DFT results

SrIrRh2Ga4(10-10) surface [R-3m], 6.1 Å thick
functional: HSE06 hybrid DFT
computed VBM–CBM gap: 0.00 eV

Ag2Al2STe3 [C2]
functional: MACE-MPA-0 (machine-learned potential)
Debye temperature derived from elastic moduli: 184.1 K

Fr2Se3(110) surface [Cmc21], 19.5 Å thick
functional: DFT (PBEsol)
electron affinity χ: 2.89 eV

Ga2S3 [Cm]
functional: HSE06 hybrid DFT
remark: doubtful: it includes the strain energy of another functional's geometry
formation energy per atom: -0.79 eV/atom
measured: Ga2S3 (Cc): formation enthalpy = -122.8 kcal/mol, or -1.065 eV/atom (298 K)

Fe2Ga2S5 [P63/mmc], sheet, 1 layer
functional: r2SCAN+SOC
remark: not the ground state
magnetization M: 0.89 μB/atom

ScAu8Ag2(100) surface [C2/m], 21.4 Å thick
functional: MVS
vacuum work function: 4.13 eV

MnPd3 [P63/mmc], neutral vacancy on the palladium sublattice, supercell size: 24 atoms, chemical potential limit: Mn-rich
functional: DFT (PBEsol)
E_f: 1.41 eV

PbZnTe2 [R3m], two-dimensional crystal, 2L
functional: DFT-LDA
computed minimum direct band gap: 1.062 eV

SrNi2Ge [P63/mmc], neutral Sr interstitial, 32-atom cell, from the pure elements
functional: OFR2
remark: doubtful: it includes the strain energy of another functional's geometry
E_f: 2.99 eV

Hg2ZnO3 [Cmc21], (100) surface, 5.3 Å film
functional: HSE06 hybrid DFT
ionization potential: 6.07 eV

Sr4AuN2I [R-3m], neutral vacancy on the gold sublattice, 32 atoms per supercell
functional: r2SCAN meta-GGA
cell spin magnetic moment: 1 μB
maximum site-projected spin moment: 0.043 μB

Ni6SiSb [P4/mmm], copper atom occupying a silicon lattice site, 1-in-4 replacement
functional: r2SCAN+SOC
substitution energy: 1.72 eV